First-principles data

According to r2SCAN+U, MoO(PO4) (Cc) has a theoretical minimum direct energy gap of 1.85 eV and a theoretical band gap with SOC of 1.83 eV.

At the HSE06 level, SnMoO2S2 (P3m1) shows a theoretical minimum direct energy gap of 1.67 eV.